Computed values

Formula; Space group; Case; Functional; Result
Zn4Zr3TiN8; P3m1; (02-21) face; PBEsol; γ_surf 1.36 J/m²
MoTc2Si; P4/mmm; (104) surface; PBEsol; γ_surf 2.48 J/m²
BaSr3Ti2Ge2O12; P4/mmm; -; r2SCAN+rVV10; net magnetic moment μ 0.00 Bohr magnetons per atom
BaRu2O8; Fddd; -; r²SCAN; atomic volume 15.8 Å^3/atom
Mg3VO4; R-3m; temperature: 300; Boltzmann equation in PET-OMat, on a structure that the potential relaxed and DFT didn't; "relative coherence contribution to the lattice thermal conductivity at 300 K (BTE, machine-learned potential) 2.51 %; four-phonon scattering rate normalized to the total rate for heat-carrying phonons at 300 K (BTE with MLP force constants) 11.1 %; Λ at κ_cum/κ_L = 0.5 (MLP-based phonon BTE, 300 K) 16.1 nm; lattice thermal conductivity along the a axis at 300 K from the Boltzmann transport equation with a machine learning interatomic potential 20.93 W/m·K; lattice thermal conductivity along the b axis at 300 K from the Boltzmann transport equation with a machine-learning potential 20.93 W/m·K; c-axis lattice thermal conductivity at 300 K from the Boltzmann transport equation with a machine-learned potential 13.79 W/m·K"
FeTi6SbO16; Pmmm; -; r2SCAN+U; calculated band gap 2.28 eV
Ac2AsI2; R-3m; -; LDA; bulk modulus K 26 GPa
LiThSb2; Pbcm; -; optB86b-vdW; "volumetric mass density 7.82 g/cm³; decomposition energy (negative if stable) 45 meV per atom; density of states at the Fermi level 0.29 per eV per atom"